Computed values

crystal; space group; system; theory; remark; result
gas-phase ion-pair formation e⁻ + Ir(MeCp)(C2H4)2 → Ir(MeCp)(C2H4)⁻ + C2H4⁺ + e⁻; -; -; PBE0-D3(BJ)//ωB97X-D3(BJ); not checked against measurements; reaction threshold energy from thermochemistry at 0 K 11.61 eV
alpha-quartz SiO2; -; boron at the silicon position adjacent to phosphorus at the silicon position, charge +1, spin 1/2, about C1 symmetry, nucleus: Si with 4 O at 1.59 to 1.67 Å, 1.67 Å from the atom with the most spin; DD-PBE0 on HSE06 geometries; the isotropic part lacks core polarization; "isotropic hyperfine constant a(²⁹Si) 20.7 MHz; anisotropic HF interaction constant b for ²⁹Si (defined by A∥ = a + 2b) -0.62 MHz"
a 4-layer stack of MoS2 in AbA CaC AbA BaB stacking; -; sites lettered from the bottom, anions in capitals; DFT-LDA; not checked against measurements; "absolute VBM position (referenced to the vacuum above) -5.476 eV; conduction band edge E_c relative to the vacuum level on the upper side -4.616 eV"
hydroxylated monoclinic ZrO2(-111) with 4.5 bridging OH nm⁻²; -; reaction O-H* + Hf(MeCp)2Me2 → O-Hf(MeCp)Me2* + MeCpH (Hf(MeCp)2Me2 = dimethylbis(methylcyclopentadienyl)hafnium), 1.33 nm² supercell, gas pressure 10 Pa; transition-state theory on ωB97M-V//r²SCAN+rVV10; "r2SCAN+rVV10 missed its lab check on sticking probabilities; a lower path may exist; with estimated vibrations"; "log10 of the net rate per site in s⁻¹ at 150 °C, ignoring competing reactions -4.2; log10 of the net rate per site in s⁻¹ at 250 °C, ignoring competing reactions -3.7; log10 of the net rate per site in s⁻¹ at 350 °C, ignoring competing reactions -3.5; log10 of the net rate per site in s⁻¹ at 450 °C, ignoring competing reactions -3.3"
CsCl-type RuAl; -; rhenium at the aluminum position; DFT (r2SCAN); not checked against measurements; elastic dipole P, with P_ij = P δ_ij (positive for expansion of the host) 3.4 eV
bare (111) face of copper; -; "reaction MoCl5 → MoCl4* + Cl* at a full inhibitor layer of pyridine (bound by pyridine → C5H4N* + ½ H2; 4.7 per nm²), in-plane cell area 1.48 nm²"; r²SCAN+rVV10; "not checked against measurements; from a constrained structure, not a true saddle; the adsorbed precursor is ionized, so this holds only at about one per cell; the inhibitors move aside, over an unknown barrier; the top may be a constrained point on the way into the layer"; barrier height measured from the adsorbed state 1.08 eV
gaseous Ir(MeCp)(chd)⁻; -; doublet, rearranged, anion of: (1,3-cyclohexadiene)(methylcyclopentadienyl)iridium; ωB97X-D3(BJ); the ion is at best metastable; energy of zero-point vibrations 6.369 eV
Si(001) surface with a 2×1 surface unit cell and H termination; -; "reaction SnH4(g) + H* → SnH3* + H2(g) (exchange with a surface group; the molecule's Sn atom gives one of its own H atoms to the leaving group, and takes the surface's) at a surface Si atom, in-plane supercell area 2.36 nm²"; transition-state theory on rev-vdW-DF2//r²SCAN+rVV10; not checked against measurements; "log10 of the reaction rate per free site in s⁻¹ from the gas at 1 Torr and 400 °C -7.8; log10 of the reaction rate per free site in s⁻¹ from the gas at 1 Torr and 600 °C -4.9; log10 of the reaction rate per free site in s⁻¹ from the gas at 1 Torr and 800 °C -2.9; log10 of the reaction rate per free site in s⁻¹ from the gas at 1 Torr and 1000 °C -1.6; log k (base 10, s⁻¹) referenced to the adsorbed state, T = 400 °C 0.5"
amorphous InGaZnO_x (In/Ga/Zn molar ratio 3/2/1); -; "In atom (neighbours O at 2.04, 2.07, 2.07 and 2.08 Å; nearest metal Ga at 3.34 Å; 4.24 Å from the defect) at an O vacancy holding one H (charge 0; as H on metal; the missing O was bonded to 3 In; nearest metals In at 2.0 Å, In at 2.3 Å, In at 2.5 Å, In at 3.0 Å and In at 3.5 Å)"; HSE06 on r²SCAN geometries; "a learned potential made the glass; it may ionize in a larger cell; this form is never the stable one in HSE06"; "spin-up minus spin-down s-electron count in the atomic PAW sphere 0.002 electrons; p contribution to the atom's net spin in its projector augmented-wave (PAW) sphere 0.000 electrons; spin-up minus spin-down d occupation in the atom's PAW sphere 0.000 electrons"
an isolated pair of neutral Cu and Y atoms; -; lowest electronic state found, spin-unrestricted; scalar-relativistic CCSD(T); unlike r2SCAN's; "twice the total spin projection (2S_z) at 1.8 Å 0.00; twice the total spin projection (2S_z) at 2 Å 0.00"
amorphous TiO2 film surface with an areal OH density of 4.1/nm²; -; "reaction Ru(tmm)(CO)3 → Ru(tmm)(CO)2* + CO (Ru(tmm)(CO)3 = tricarbonyl(trimethylenemethane)ruthenium) at a full inhibitor layer of ethanol (bound by EtOH + OH* → C2H5O* + H2O; 4.1 per nm²), in-plane cell area 1.46 nm²"; ωB97M-V//r²SCAN+rVV10; "not checked against measurements; one patch of a glass that a learned potential made"; "TS energy relative to separated reactants 1.12 eV; barrier height measured from the adsorbed state 1.87 eV; reaction energy with the products still adsorbed, referenced to the separated reactants 0.42 eV; reaction energy including product desorption, relative to the separated reactants 0.63 eV"
hydrogenated amorphous silicon carbonitride (SiCN:H) with 39% H (modelled as Si36N22C28H54); -; reaction Si-N + H2S → Si-SH + H-N of one molecule with one Si-N bond, mean over 3 typical bonds; r²SCAN on r²SCAN+rVV10 geometries; "barely checked against measurements; the glass is a bond-switching model; probably about 0.2 eV too low, to judge by coupled cluster on molecules; many such bonds gave no path; at some sites the attacked bond doesn't fully break; at some sites it includes a lasting rearrangement of the glass"; transition state energy E_TS (referenced to the free gas and pristine glass) 1.90 eV
free-standing (001) slab of nonpolar orthorhombic (Pbcn) Hf0.5Zr0.5O2 with 5 cation layers; -; pristine surface, alternating planes of hafnium and zirconium, indexed using lattice parameters 5.0, 5.7 and 5.2 Å; HSE06 on r²SCAN+rVV10 geometries; "this method missed its lab check; the k-mesh can miss a band edge"; ionization energy (IE) from the bulk VBM to the mean vacuum level of the two faces 8.23 eV
gaseous SeCl(OEt); -; name: chloro(ethoxo)selenium; ωB97M-V//ωB97X-D3(BJ); not checked against measurements; "vertical ionization energy 8.91 eV; adiabatic ionization energy 8.56 eV; EA_vert 0.05 eV; electron affinity (adiabatic) 1.68 eV; VDE of the anion 3.57 eV"
amorphous InGaZnO_x (In/Ga/Zn molar ratio 1/1/2); -; "Zn atom (neighbours O at 1.90, 1.96 and 2.00 Å; nearest metal Zn at 2.56 Å; 1.77 Å from the defect) with the most spin in its sphere at an O vacancy (charge +1; the missing O was bonded to 1 In, 1 Ga and 2 Zn; nearest metals Zn at 1.8 Å, Zn at 2.1 Å, In at 2.1 Å, Ga at 2.4 Å and Zn at 3.5 Å)"; LAK on r²SCAN geometries; "a learned potential made the glass; it may ionize in a larger cell; this form is never the stable one in HSE06"; "spin-up minus spin-down s-electron count in the atomic PAW sphere 0.048 electrons; p contribution to the atom's net spin in its projector augmented-wave (PAW) sphere 0.053 electrons; spin-up minus spin-down d occupation in the atom's PAW sphere 0.011 electrons"
Sn_Ga with added H near the a-Al2O3/a-InGaZnO4 interface; -; at a depth of 0.6 Å in amorphous InGaZnO4 from interface 1; DFT (r2SCAN); "one site in one model; one charge is only metastable; the glass itself may hold the carrier; includes a wider rearrangement of the stack; the same calculation in HSE06 missed its lab check"; thermodynamic charge-state transition energy (+2/0) measured from the valence band top of amorphous InGaZnO4 1.76 eV
glassy InGaZnO4; -; hydroxyl's O at interstitial H (charge +1); r²SCAN ΔSCF; "a learned potential made the glass; without the cell's charged background, about 0.2 eV higher per unit of positive charge; some sites aren't minima in HSE06; some sites include a lasting rearrangement of the glass"; "average O 1s binding energy shift of 61 sites with respect to the O average in the defect-free film 1.43 eV; E_b(O 1s, lowest of 61 sites) − E_b(O 1s, defect-free film mean) 0.58 eV; O 1s BE shift vs. the defect-free film's O mean (highest of 61 sites) 2.35 eV; O 1s core-level shift (CLS) from the mean O 1s binding energy of the defect-free film, averaged over the 4 sites with 1 Ga and 1 Zn nearest neighbours 1.44 eV; O 1s core-level shift (CLS) from the mean O 1s binding energy of the defect-free film, averaged over the 7 sites with 1 Ga and 2 Zn nearest neighbours 1.52 eV; O 1s core-level shift (CLS) from the mean O 1s binding energy of the defect-free film, averaged over the 6 sites with 2 In and 1 Ga nearest neighbours 1.72 eV"
gas-phase dissociation i-Si4H10 → SiH(SiH3)2 + SiH3; -; -; PBE0-D3(BJ)//ωB97X-D3(BJ); not checked against measurements; bond cleavage energy at 0 K 3.08 eV
Mn single atom on pristine GaS monolayer, free-standing; -; -; RPBE on r²SCAN+rVV10 geometries; "not checked against measurements; assumes that the spin changes freely"; through-plane migration barrier across the sheet from the deepest site 1.56 eV
zinc-blende AlP; F-43m; Sn on P's site, charge -1, no free-carrier scattering; PBEsol (partly with r²SCAN force constants) + T-matrix and Boltzmann transport; "the same calculation in r2SCAN missed its lab check on dopants that give free carriers; the defect's scattering is probably a little low"; "κ_ph (T = 300 K, n_def = 1 × 10¹⁷ cm⁻³) 82.0 W/(m K); phononic thermal conductivity at 300 K with 1 × 10¹⁸ defects per cubic centimeter 77.7 W/(m K); lattice thermal conductivity κ_l (300 K, 1e19 defects/cm³) 63.0 W/(m K); k_ph (300 K, defect conc. 1e20 cm⁻³) 36.2 W/(m K); 300 K lattice thermal conductivity at a defect density of 1E21 cm-3 13.1 W/(m K)"
interstitial H at the Σ11 (113)[1-10] symmetric tilt grain boundary in fluorite CoSi2; -; segregant areal density 1.07 nm^-2; PBEsol + Landauer transport; the same calculation in r2SCAN missed its lab check on pure metals' clean boundaries; "segregation-induced change in GB specific resistance 0.19 fΩ m²; specific resistance 2.04 fΩ m²; mean electron reflectivity 62.3 %; Landauer conductance per unit cross-sectional area 0.3052 ×10¹⁵ S/m²"
wurtzite AlN containing 8.33 at.% erbium relative to total cations; -; unstressed, one Al44Er4N48 SQS, uniform polarity inversion across the flat-layer hexagonal state; DFT (PBEsol); not checked against measurements; "activation barrier for ferroelectric switching 177.8 meV per formula unit; energy of the polarization-reversed state with respect to the starting state, for a fixed dopant arrangement 0.3 meV per formula unit; c-axis spontaneous polarization, half the polarization change on switching 126.4 μC cm⁻²"
zincblende SiGe; F-43m; silicon self-interstitial, an ordered alloy, charge +1, spin 1/2, about C1 symmetry, nucleus: Ge with 3 Si at 2.37 to 2.44 Å and 1 Ge at 2.49 Å, 3.5 Å from the atom with the most spin; hybrid DFT (HSE06); "this charge is never the stable one; sensitive to the k-mesh; the isotropic part lacks core polarization"; "⁷³Ge Fermi contact hyperfine interaction -20.9 MHz; uniaxial part (A∥ − A_iso)/2 of the Ge-73 hyperfine tensor -6.37 MHz"
dissociation of adsorbed N2H4 into 2 adsorbed NH2 on Ru(0001) with 9.8 preadsorbed NH per nm²; -; slab cell with a surface area of 1.02 nm²; r²SCAN+rVV10//rev-vdW-DF2; "the same calculation in rev-vdW-DF2 missed its lab check on clean surfaces' barriers; the barrier may be too high, as the path starts above the reactants' lowest state; the layer rearranges into a higher form than its reference, and a lower one may exist"; transition-state energy relative to that on the clean surface, both referenced to the gas phase 1.15 eV